Simulation summary

Formula; Space group; Theory; Result
Pd4TlAs3(011) surface; No. 44; DFT (r2SCAN); E_surf 0.7 J m-2
Zn5TeSe4; No. 119; hybrid DFT (HSE06); calculated E_gap 2.0 eV